HISS predicts that TiTaPtAl3(010) surface in Amm2 (slab thickness = 11.6 Å) has a calculated VBM–CBM gap of 0.00 eV. rev-vdW-DF2 gives WMo2S4Te2 in Cm (remark: doubtful: it includes the strain energy of another functional's geometry) an E_f of -0.71 eV atom⁻¹.